Simulation summary

Q: What does HSE06 on r2SCAN+rVV10 geometries give for AbA/CaC/AcA-stacked 3-layer WSe2 (sites labeled bottom to top, uppercase for anions and lowercase for cations) (remark: not checked against measurements)?
A: The Ev(Γ) vs. top-surface vacuum level is -5.294 eV, the wavefunction weight on layer 1 from the bottom at the valence band edge Ev is 24 %, the wavefunction weight on layer 2 from the bottom at the valence band edge Ev is 57 %, the wavefunction weight on layer 3 from the bottom at the valence band edge Ev is 19 %, the conduction band edge at a fraction 0.53 of the path from Γ to K with respect to the vacuum level above the slab is -3.546 eV and the fraction of the CBM state localized on layer 1 from the bottom is 17 %.

Task: estimate the HSE06 on r2SCAN+rVV10 geometries result for a van der Waals stack of 4 MoSe2 monolayers arranged as AbA/BcB/CbC/BaB (sites labeled bottom to top, uppercase for anions and lowercase for cations) (remark: not checked against measurements).
Answer: Ev(Γ) vs. top-surface vacuum level -5.494 eV, wavefunction weight on layer 1 from the bottom at the valence band edge Ev 7 %, wavefunction weight on layer 2 from the bottom at the valence band edge Ev 35 %, wavefunction weight on layer 3 from the bottom at the valence band edge Ev 44 %, wavefunction weight on layer 4 from the bottom at the valence band edge Ev 14 % and conduction band edge at a fraction 0.56 of the path from Γ to K with respect to the vacuum level above the slab -3.953 eV

Task: estimate the rev-vdW-DF2 result for a 5-layer stack of MoS2 in AbA BcB CbC BcB CaC stacking (sites labeled bottom to top, uppercase for anions and lowercase for cations) (remark: not checked against measurements).
Answer: VBM relative to the vacuum level above -5.605 eV and CBM energy referenced to the top-surface vacuum level -4.664 eV

Q: What does rev-vdW-DF2 give for a parallel bilayer of H-MoTe2 in AbA BcB stacking (under a vertical pressure of 4 GPa, sites lettered from the bottom, anions in capitals) (remark: not checked against measurements)?
A: The VBM relative to the vacuum level above is -4.704 eV and the CBM energy referenced to the top-surface vacuum level is -4.115 eV.

Task: estimate the rev-vdW-DF2 result for a 5-layer stack of WS2 in AbA CaC AbA BaB AbA stacking (sites lettered from the bottom, anions in capitals) (remark: not checked against measurements).
Answer: VBM relative to the vacuum level above -5.379 eV and CBM energy referenced to the top-surface vacuum level -4.308 eV

Q: What does rev-vdW-DF2 give for a bilayer of α-In2Se3 (fourfold side up) on α-In2Se3 (fourfold side down) in AbBcA CaBbC stacking (sites labeled bottom to top, uppercase for anions and lowercase for cations) (remark: not checked against measurements)?
A: The VBM relative to the vacuum level above is -5.264 eV and the CBM energy referenced to the top-surface vacuum level is -4.767 eV.

Q: What does HSE06 on r2SCAN+rVV10 geometries give for a 5-layer stack of BN in Ab Ca Ab Ca Ab stacking (sites labeled bottom to top, uppercase for anions and lowercase for cations) (remark: not checked against measurements)?
A: The highest valence-band energy minus the top-side vacuum energy, at 0.95 of the way from the Γ point to the K point is -6.550 eV, the wavefunction weight on layer 1 from the bottom at the valence band edge Ev is 6 %, the wavefunction weight on layer 2 from the bottom at the valence band edge Ev is 38 %, the wavefunction weight on layer 3 from the bottom at the valence band edge Ev is 13 %, the wavefunction weight on layer 4 from the bottom at the valence band edge Ev is 38 % and the wavefunction weight on layer 5 from the bottom at the valence band edge Ev is 6 %.

Q: What does optB86b-vdW give for an H-stacked MoSe2-on-WSe2 bilayer in metal-over-metal (AbA CbC) registry (stacking sequence read from the bottom up, capital letters denote anions, lattice-matched by strain) (remark: not checked against measurements)?
A: The VBM relative to the vacuum level above is -5.305 eV and the CBM energy referenced to the top-surface vacuum level is -3.998 eV.